GeSi5 (P2/c) / PBEsol / atomic volume: 20 Å3/atom
Tl2RbAsF6 (Fm-3m) / LDA / atomic volume: 18 Å3/atom